Simulation summary

Q: What does PW91 give for Co2CSe in Pmn21 (remark: doubtful: it includes the strain energy of another functional's geometry)?
A: The formation energy per atom is 0.12 eV atom⁻¹.

Task: estimate the PET-OMat-S (machine-learned potential) result for Al3P2As in #119.
Answer: formation energy per atom -0.57 eV atom⁻¹